First-principles data

Calculations on a C atom (bonded to 3 H and C; one of 6 alike) of intact adsorbed Mo(NtBu)2(NMe2)2 on hydroxylated m-HfO2(-111) slab with 2.3 singly coordinated and 2.3 bridge-bonded OH groups per nm² of surface (adsorbed at a surface density of 0.57 × 10¹⁴ per cm²) with HSE06 ΔSCF on r2SCAN+rVV10 geometries (remark: its lab check passed, but had no case like this) yield a core-level C 1s binding energy (from the vacuum level of the adsorbate-free surface, calibrated to one measured line) of 289.84 eV.
Calculations on a C atom (in C2H5O; bonded to 3 H and C) of reacted EtOH (split into C2H5O (on Ta) and H (on Ta)) on bare θ-TaN(0001), ending in Ta (adsorbed at a surface density of 1.12 × 10¹⁴ per cm²) with PBEsol ΔSCF on r2SCAN+rVV10 geometries (remark: its lab check passed, but had no case like this; the surface is metastable, as it has a lower form; other products may be lower) yield a core-level C 1s binding energy (from the Fermi level, calibrated to one measured line) of 284.90 eV.
Calculations on a C atom (in C10H14CuO4; bonded to H and 2 C, and to Cu of the surface) of the adsorbed product of the step Cu(acac)2 → Cu(acac)* + acac* on bare Cu(111) (coverage 1.14 per nm²) with RPBE ΔSCF on r2SCAN+rVV10 geometries (remark: its lab check passed, but had no case like this; the product may have lower forms) yield a core-level C 1s binding energy (from the Fermi level, calibrated to one measured line) of 283.85 eV.
Calculations on a C atom (in C6H18N3Si; bonded to 3 H and N; 3.3 Å above the adsorbate-free surface's top heavy atom) of reacted SiH(NMe2)3 (split into C6H18N3Si (on Pd) and H (on Pd)) on bare Pd(111) (coverage 0.95 per nm²) with r2SCAN ΔSCF on r2SCAN+rVV10 geometries (remark: its lab check passed, but had no case like this; other products may be lower) yield a core-level C 1s binding energy (from the Fermi level, calibrated to one measured line) of 285.25 eV.
Calculations on a C atom (in C11H24HfN3; bonded to 3 H and N; one of 6 alike) of reacted HfCp(NMe2)3 (turned into C11H24HfN3 (with H from the slab, on O)) on (2×1)-reconstructed Ge(100) surface with one Ge–OH and one Ge–H per dimer, all Ge–OH on the same side of the row (adsorbed at a surface density of 0.78 × 10¹⁴ per cm²) with r2SCAN ΔSCF on r2SCAN+rVV10 geometries (remark: its lab check passed, but had no case like this; other products may be lower) yield a core-level C 1s binding energy (from the vacuum level of the adsorbate-free surface, calibrated to one measured line) of 290.07 eV.
With PBEsol ΔSCF on r2SCAN+rVV10 geometries, we obtain for a C atom (in a molecule with no bond to the surface; bonded to N and 3 C) of intact adsorbed tBuNHNH2 on SiO2(101) (α-cristobalite, single SiOH: 4.9 nm⁻²) (adsorbed at a surface density of 0.61 × 10¹⁴ per cm²) (remark: its lab check passed, but had no case like this) a core-level C 1s binding energy (from the vacuum level of the adsorbate-free surface, calibrated to one measured line) of 292.15 eV.
Calculations on a C atom (in a molecule with no bond to the surface; bonded to N and 3 C) of intact adsorbed Ta(NtBu)(NEt2)3 on NH2/NH-terminated β-Si3N4(0001) with 6.0 NH2 nm⁻² and 6.0 NH nm⁻² (adsorbed at a surface density of 0.67 × 10¹⁴ per cm²) with r2SCAN ΔSCF on r2SCAN+rVV10 geometries (remark: its lab check passed, but had no case like this) yield a core-level C 1s binding energy (from the vacuum level of the adsorbate-free surface, calibrated to one measured line) of 290.08 eV.
With HSE06 ΔSCF on r2SCAN+rVV10 geometries, we obtain for a C atom (bonded to 2 H, N and C; C-N 1.46 Å, C-C 1.53 Å; one of 2 alike) of intact adsorbed Zr(NEtMe)4 on bare Si(100), with buckled dimers (p(2×2)) (coverage 0.42 per nm²) (remark: its lab check passed, but had no case like this; partly dissociated, with a bond stretched by over 18%) a core-level C 1s binding energy (from the vacuum level of the adsorbate-free surface, calibrated to one measured line) of 290.59 eV.
Calculations on a C atom (in CO; bonded to O, and to 4 Ta of the surface) of the adsorbed product of the step W(CO)5* → W(CO)4* + CO* (earlier: W(CO)6 dissociates at its bond to CO) on clean (110) surface of tantalum (adsorbed at a surface density of 0.81 × 10¹⁴ per cm²) with PBEsol ΔSCF on r2SCAN+rVV10 geometries (remark: its lab check passed, but had no case like this; the product may have lower forms) yield a core-level C 1s binding energy (from the Fermi level, calibrated to one measured line) of 284.34 eV.
With r2SCAN ΔSCF on r2SCAN+rVV10 geometries, we obtain for a C atom (in C2H5Zn; bonded to 2 H, C and Zn) of reacted ZnEt2 (split into C2H5ClZn (with Cl from the slab, on Cl) and C2H5 (on Ge)) on Cl-terminated Si0.5Ge0.5(100)-(2×1) (one Cl per dimer atom) (adsorbed at a surface density of 0.82 × 10¹⁴ per cm²) (remark: its lab check passed, but had no case like this; one random arrangement of the alloy; other products may be lower) a core-level C 1s binding energy (from the vacuum level of the adsorbate-free surface, calibrated to one measured line) of 289.27 eV.
Calculations on a C atom (in C2H6Al; bonded to 3 H and Al, and to Ga of the surface) of reacted AlMe3 (split into C2H6Al (on Ga and O) and CH3 (on Ga)) on bare (010) face of beta-Ga2O3 (adsorbed at a surface density of 0.73 × 10¹⁴ per cm²) with r2SCAN ΔSCF on r2SCAN+rVV10 geometries (remark: its lab check passed, but had no case like this; the surface is metastable, as it has a lower form; other products may be lower) yield a core-level C 1s binding energy (from the vacuum level of the adsorbate-free surface, calibrated to one measured line) of 290.64 eV.
Calculations on a C atom (in CH3AlCl2; bonded to 3 H and Al, and to Ti of the surface) of reacted AlMeCl2 (inserted into a surface bond) on clean (001)-oriented C54 TiSi2 surface (adsorbed at a surface density of 0.64 × 10¹⁴ per cm²) with RPBE ΔSCF on r2SCAN+rVV10 geometries (remark: its lab check passed, but had no case like this; the thin slab distorts; the surface is metastable, as it has a lower form; other products may be lower) yield a core-level C 1s binding energy (from the Fermi level, calibrated to one measured line) of 284.04 eV.
Calculations on a C atom (bonded to 3 H and C; one of 8 alike) of intact adsorbed Ti(OiPr)4 on clean (111) surface of iridium (adsorbed at a surface density of 0.63 × 10¹⁴ per cm²) with r2SCAN ΔSCF on r2SCAN+rVV10 geometries (remark: its lab check passed, but had no case like this) yield a core-level C 1s binding energy (from the Fermi level, calibrated to one measured line) of 284.71 eV.
Calculations on a C atom (bonded to 3 H and N; one of 2 alike) of intact adsorbed SiH3(NMe2) on NiSi(010) (clean surface, Pnma indexing, b = shortest axis) (adsorbed at a surface density of 0.89 × 10¹⁴ per cm²) with PBEsol ΔSCF on r2SCAN+rVV10 geometries (remark: its lab check passed, but had no case like this; the thin slab distorts; the surface is metastable, as it has a lower form) yield a core-level C 1s binding energy (from the Fermi level, calibrated to one measured line) of 285.94 eV.
With r2SCAN ΔSCF on r2SCAN+rVV10 geometries, we obtain for a C atom (in C2H6N; bonded to 3 H and N; one of 4 alike) of the adsorbed product of the step Hf(NMe2)3* → Hf(NMe2)2* + NMe2* (earlier: Hf(NMe2)4 dissociates at its bond to NMe2) on bare, unpassivated (101) surface of the anatase polymorph of TiO2 (adsorbed at a surface density of 0.86 × 10¹⁴ per cm²) (remark: its lab check passed, but had no case like this; the product may have lower forms) a core-level C 1s binding energy (from the vacuum level of the adsorbate-free surface, calibrated to one measured line) of 290.56 eV.
With RPBE ΔSCF on r2SCAN+rVV10 geometries, we obtain for a C atom (bonded to 3 H and C) of intact adsorbed BuSH on clean (110) surface of tungsten (adsorbed at a surface density of 0.88 × 10¹⁴ per cm²) (remark: its lab check passed, but had no case like this; at best metastable, as a reacted form is lower; the hole is probably overscreened in this small cell) a core-level C 1s binding energy (from the Fermi level, calibrated to one measured line) of 285.01 eV.
With r2SCAN ΔSCF on r2SCAN+rVV10 geometries, we obtain for a C atom (bonded to 2 H, O and C; C-O 1.40 Å, C-C 1.52 Å) of intact adsorbed Ti(OEt)4 on hydroxylated α-Al2O3(0001) slab carrying 15.3 bridging OH groups per square nanometer of surface (adsorbed at a surface density of 0.73 × 10¹⁴ per cm²) (remark: its lab check passed, but had no case like this) a core-level C 1s binding energy (from the vacuum level of the adsorbate-free surface, calibrated to one measured line) of 291.61 eV.
With HSE06 ΔSCF on r2SCAN+rVV10 geometries, we obtain for a C atom (bonded to 3 H and C; one of 4 alike) of intact adsorbed Si(OEt)4 on hydroxylated (-111) surface of monoclinic ZrO2 with 4.5 bridging OH groups per nm² (adsorbed at a surface density of 0.75 × 10¹⁴ per cm²) (remark: its lab check passed, but had no case like this; a bond of the surface opens) a core-level C 1s binding energy (from the vacuum level of the adsorbate-free surface, calibrated to one measured line) of 290.00 eV.
Calculations on a C atom (in C2H5S; bonded to 3 H and C) of reacted EtSH (split into C2H5S (on Zn) and H (on O)) on ZnO(10-10) (wurtzite, clean surface) (adsorbed at a surface density of 0.75 × 10¹⁴ per cm²) with r2SCAN ΔSCF on r2SCAN+rVV10 geometries (remark: its lab check passed, but had no case like this; other products may be lower) yield a core-level C 1s binding energy (from the vacuum level of the adsorbate-free surface, calibrated to one measured line) of 289.85 eV.
Calculations on a C atom (bonded to 2 H, O and C; one of 4 alike) of intact adsorbed Hf(OEt)4 on clean (0001) surface of ruthenium (adsorbed at a surface density of 0.63 × 10¹⁴ per cm²) with PBEsol ΔSCF on r2SCAN+rVV10 geometries (remark: its lab check passed, but had no case like this) yield a core-level C 1s binding energy (from the Fermi level, calibrated to one measured line) of 285.74 eV.
With PBEsol ΔSCF on r2SCAN+rVV10 geometries, we obtain for a C atom (bonded to O and 2 C, and to Pt of the surface; C-O 1.34 Å, C-C 1.43 to 1.53 Å, C-surface Pt 2.24 Å) of intact adsorbed hexafluoroacetylacetone (enol) on clean (111) surface of platinum (adsorbed at a surface density of 0.94 × 10¹⁴ per cm²) (remark: its lab check passed, but had no case like this) a core-level C 1s binding energy (from the Fermi level, calibrated to one measured line) of 286.02 eV.
Calculations on a C atom (in CH3; bonded to 3 H, and to Cu of the surface) of reacted Hf(MeCp)2Me(OMe) (split into C13H17HfO (on O) and CH3 (on Cu)) on bare (111) face of Cu2O (adsorbed at a surface density of 0.81 × 10¹⁴ per cm²) with r2SCAN ΔSCF on r2SCAN+rVV10 geometries (remark: its lab check passed, but had no case like this; another termination may be more stable; the surface is metastable, as it has a lower form; includes a rearrangement of the slab; other products may be lower) yield a core-level C 1s binding energy (from the vacuum level of the adsorbate-free surface, calibrated to one measured line) of 287.95 eV.
With r2SCAN ΔSCF on r2SCAN+rVV10 geometries, we obtain for a C atom (in C2H5Al; bonded to 2 H, C and Al) of reacted AlEt3 (split into C2H5Al (on Ga and N) and 2 × C2H5 (on Ga)) on bare (10-10) face of GaN (adsorbed at a surface density of 1.01 × 10¹⁴ per cm²) (remark: its lab check passed, but had no case like this; other products may be lower) a core-level C 1s binding energy (from the vacuum level of the adsorbate-free surface, calibrated to one measured line) of 289.27 eV.
Calculations on a C atom (in C2H5Zn; bonded to 2 H, C and Zn) of the adsorbed product of the step O-H* + ZnEt2 → O-ZnEt* + C2H6 on hydroxylated rutile SnO2(110) with surface densities of 4.7 terminal and 4.7 bridging OH per nm² (adsorbed at a surface density of 0.78 × 10¹⁴ per cm²) with r2SCAN ΔSCF on r2SCAN+rVV10 geometries (remark: its lab check passed, but had no case like this; the product may have lower forms) yield a core-level C 1s binding energy (from the vacuum level of the adsorbate-free surface, calibrated to one measured line) of 288.79 eV.